DFT results

Calculations on the reaction O-InMe2* + NH3 → O-InMe(NH2)* + CH4 (co-reactant's ligand exchange; following O-H* + InMe3 → O-InMe2* + CH4; the grafted In is bonded to one O and one OH of the surface) on α-cristobalite SiO$_{2}$(101) with 4.9 Q3 silanols (single Si-OH) per nm² (surface supercell of 1.63 nm²) with transition-state theory on rev-vdW-DF2//r2SCAN+rVV10 (remark: r2SCAN+rVV10 missed its lab check on barriers) yield a lg(r/s⁻¹) per free surface site, gas → TS, 1 Torr, 100 °C of -2.0, a lg(r/s⁻¹) per free surface site, gas → TS, 1 Torr, 200 °C of -1.1, a lg(r/s⁻¹) per free surface site, gas → TS, 1 Torr, 300 °C of -0.5, a lg(r/s⁻¹) per free surface site, gas → TS, 1 Torr, 400 °C of -0.1, a log10 k (s⁻¹) for barrier crossing from the adsorbed state, 100 °C of -1.7 and a log10 k (s⁻¹) for barrier crossing from the adsorbed state, 200 °C of 1.1.